First-principles data

BaPtCd in Pnma | PBE | cell volume per atom 27.1 Å^3/atom